With r²SCAN, we obtain for ruthenium aluminide (RuAl) (Pm-3m, no. 221) (under (123)[11-1] shear, all other stress components relaxed) (remark: run without spin, though a magnetic state lies lower at the highest stress; past the first instability in r2SCAN) an interatomic distance of the most elongated Ru-Al neighbor pair at 21% applied shear strain of 2.839 Å, an interatomic distance of the most elongated Ru-Al neighbor pair at 24.5% applied shear strain of 2.907 Å, an interatomic distance of the most elongated Ru-Al neighbor pair at 26% applied shear strain of 2.936 Å, an interatomic distance of the most elongated Ru-Al neighbor pair at 28% applied shear strain of 2.978 Å and an interatomic distance of the most elongated Ru-Al neighbor pair at 31.5% applied shear strain of 3.051 Å.